Compound & Space group & Case & Method & Result \\
\hline
BaPd2Sb2 & I4/mmm, No. 139 & +2.4% uniaxial strain along [100] & PBEsol+DMFT & largest paramagnetic-state d-shell local moment at long times 0.015 Bohr magnetons; largest instantaneous d-shell moment m_inst 0.650 Bohr magnetons; mass enhancement factor 1.015 \\
Fe2CoGe & F-43m, No. 216 & - & PBEsol+DMFT & largest paramagnetic-state d-shell local moment at long times 2.458 Bohr magnetons; largest instantaneous d-shell moment m_inst 2.683 Bohr magnetons \\
Mg2HfZrRh2Ga2 & P-4m2, No. 115 & P-4m2 order with 67% unlike pairs & PBEsol+DMFT & largest paramagnetic-state d-shell local moment at long times 0.064 Bohr magnetons; largest instantaneous d-shell moment m_inst 1.174 Bohr magnetons; mass enhancement factor 1.053 \\
TaVN & P4/nmm & - & PBEsol+DMFT & largest paramagnetic-state d-shell local moment at long times 0.162 Bohr magnetons; largest instantaneous d-shell moment m_inst 1.819 Bohr magnetons; mass enhancement factor 1.196 \\
Ta3TiMn8W4 & Pm-3m & - & PBEsol+DMFT & largest paramagnetic-state d-shell local moment at long times 0.281 Bohr magnetons; largest instantaneous d-shell moment m_inst 1.805 Bohr magnetons; mass enhancement factor 1.243 \\
NbCo2Pt & Fm-3m, No. 225 & - & PBEsol+DMFT & largest paramagnetic-state d-shell local moment at long times 0.723 Bohr magnetons; largest instantaneous d-shell moment m_inst 1.753 Bohr magnetons; mass enhancement factor 2.175 \\
Hf2NbVN4 & Cm & - & PBEsol+DMFT & largest paramagnetic-state d-shell local moment at long times 0.446 Bohr magnetons; largest instantaneous d-shell moment m_inst 1.772 Bohr magnetons; mass enhancement factor 1.496 \\
Ni2Fe & P2/m, No. 10 & - & PBEsol+DMFT & largest paramagnetic-state d-shell local moment at long times 2.197 Bohr magnetons; largest instantaneous d-shell moment m_inst 2.564 Bohr magnetons \\
TiRu4In & F-43m, No. 216 & - & PBEsol+DMFT & largest paramagnetic-state d-shell local moment at long times 0.200 Bohr magnetons; largest instantaneous d-shell moment m_inst 1.594 Bohr magnetons; mass enhancement factor 1.258 \\
MgSc2Fe & P4/mmm, No. 123 & - & PBEsol+DMFT & largest paramagnetic-state d-shell local moment at long times 0.203 Bohr magnetons; largest instantaneous d-shell moment m_inst 1.660 Bohr magnetons; mass enhancement factor 1.156 \\
Fe2Pt7 & P-31m, No. 162 & +1.5% uniaxial strain along [0001], other dimensions held & PBEsol+DMFT & largest paramagnetic-state d-shell local moment at long times 2.847 Bohr magnetons; largest instantaneous d-shell moment m_inst 2.995 Bohr magnetons \\
TaTi2S2Se4 & Cm & - & PBEsol+DMFT & largest paramagnetic-state d-shell local moment at long times 0.119 Bohr magnetons; largest instantaneous d-shell moment m_inst 1.497 Bohr magnetons; mass enhancement factor 1.112 \\
Ti6CrSb2 & Amm2, No. 38 & - & PBEsol+DMFT & largest paramagnetic-state d-shell local moment at long times 0.230 Bohr magnetons; largest instantaneous d-shell moment m_inst 1.974 Bohr magnetons; mass enhancement factor 1.239 \\
MoCr4Ga & F-43m, No. 216 & - & PBEsol+DMFT & largest paramagnetic-state d-shell local moment at long times 0.140 Bohr magnetons; largest instantaneous d-shell moment m_inst 1.938 Bohr magnetons; mass enhancement factor 1.232 \\
MgCoIrSn & F-43m, No. 216 & -1.5% biaxial strain in the (110) plane & PBEsol+DMFT & largest paramagnetic-state d-shell local moment at long times 0.416 Bohr magnetons; largest instantaneous d-shell moment m_inst 1.390 Bohr magnetons; mass enhancement factor 1.735 \\
InNi4 & Immm, No. 71 & on the lattice of PtNi4 & PBEsol+DMFT & largest paramagnetic-state d-shell local moment at long times 0.255 Bohr magnetons; largest instantaneous d-shell moment m_inst 1.026 Bohr magnetons; mass enhancement factor 1.917 \\